RPBE on r2SCAN+rVV10 geometries run on one V atom on free-standing pristine hexagonal bilayer SiO2 (remark: not checked against measurements) finished: barrier to pass through the sheet from where it lands = 0.81 eV
harmonic transition-state theory on r2SCAN+rVV10//rev-vdW-DF2 run on surface reaction AlH₂(N(CH₃)₃)(ads) → AlH₂(ads) + N(CH₃)₃(ads) on Co(0001) (remark: the same calculation in rev-vdW-DF2 missed its lab check on barriers; only an estimate, as no saddle converged; a reactant or product has no intact minimum; further bonds break past the saddle) finished: log10 of the forward rate constant in s⁻¹ (200 °C) = -1.2, log10 of the forward rate constant in s⁻¹ (300 °C) = 1.3, log10 of the forward rate constant in s⁻¹ (400 °C) = 3.0
RPBE//rev-vdW-DF2 run on Al(CH3CH(CH2)CH3)I2 adsorbed on Al-terminated θ-CuAl2(001) (remark: the same calculation in rev-vdW-DF2 missed its lab check on binding energies) finished: harmonic free energy of adsorption at 10 Pa (200 °C) = 0.47 eV, harmonic free energy of adsorption at 10 Pa (300 °C) = 0.76 eV, harmonic free energy of adsorption at 10 Pa (400 °C) = 1.05 eV
r2SCAN with semicore states run on non-crystalline In-Ga oxide of metal composition In:Ga = 2:1, O atom (bonded to 2 In and 1 Ga at 1.98 to 2.14 Å), no defects, quench #2 (remark: such values missed their lab check; a learned potential made the glass) finished: quadrupole coupling C_Q of ¹⁷O = 4.23 MHz